Formula & System & Theory & Remark & Energy of segregation from the film centre (negative if exothermic) [eV per Y] \\
\hline
isolated slab of 6 cation layers cleaved from bulk rutile TiO2 (P42/mnm) along the (110) plane & 2×1 cell, bare, 2 Y on Ti sites and 1 O vacancy per 38 Å² cell, dopants in the outermost cation layer & r²SCAN+rVV10 & this method missed its lab check; includes a lasting rearrangement of the host & -0.524 \\
free-standing (100) slab of polar orthorhombic (Pca21) HfO2 with 6 cation layers & polar axis c, bare 1×2 supercell (51 Å²), 1 Y_Hf and 1 H_i in the second cation layer & r²SCAN on r²SCAN+rVV10 geometries & the same calculation in r2SCAN+rVV10 missed its lab check; includes a move of the H to the surface; the doped film is only metastable with the dopants in the middle & -1.023 \\